{"formula": "charge-compensated Gd/Ti co-doped polar orthorhombic Hf0.5Zr0.5O2 (Pca2_1) with Gd on 6.25% and Ti on 3.12% of cation sites and vacancies on 1.56% of O sites", "case": "stress-free, one quasi-random Zr15Hf14Gd2TiO63 cell, single domain, axis 1 the long one and 3 along the polarization as counted from fluorite", "xc": "LDA", "remark": "not checked against measurements", "piezoelectric coefficient e31 [C/m²]": -0.76, "piezoelectric coefficient e32 [C/m²]": -1.25, "piezoelectric coefficient e15 [C/m²]": -0.05, "piezoelectric coefficient e24 [C/m²]": 0.83}
{"formula": "La,V-codoped polar orthorhombic HfO2 (Pca2₁) with 6.25% La and 6.25% V on the cation sites", "case": "stress-free, one quasi-random Hf28La2V2O64 cell, single domain, axis 1 the long one and 3 along the polarization as counted from fluorite", "xc": "r2SCAN+rVV10", "remark": "not checked against measurements", "piezoelectric coefficient e31 [C/m²]": -1.93, "piezoelectric coefficient e32 [C/m²]": -1.51, "piezoelectric coefficient e15 [C/m²]": 0.42, "piezoelectric coefficient e24 [C/m²]": 0.87}